DFT results

4H-silicon carbide [P63mc], silicon-site nickel (NiSi), 4H polytype, charge -1, spin 3/2, on the hexagonal site of Si, about C3v symmetry, nucleus: C with 4 Si at 1.87 to 1.90 Å, 4.76 Å from the atom with the most spin, mean of 6 alike by DD-PBE0 on HSE06 geometries → isotropic ¹³C hyperfine coupling constant 3.09 MHz, anisotropic ¹³C HFC A_aniso (A∥ = A_iso + 2A_aniso) 0.90 MHz, atomic spin population (Voronoi partitioning) 0.021 electrons